Calculated properties

| crystal | symmetry | system | theory | calculated electronic band gap [eV] |
|---|---|---|---|---|
| W7Nb | P4/mmm, no. 123 | - | PBEsol+DMFT | 0.00 |
| BaSrPt2Ge6 | Amm2 | - | HSE06 | 0.00 |
| IrVGe | P-42m, no. 111 | lattice parameters set to TaIrGe values | HSE06 | 0.74 |
| NiAs-type niobium monosulfide | - | starting prototype: NiAs | MS-PBEl | 0.00 |